Computed values

[PBEsol] Cd3 Mn3 O8 in C2/m, monoclinic, +1.5% uniaxial strain along [010]: volume per atom = 12.0 Å³ per atom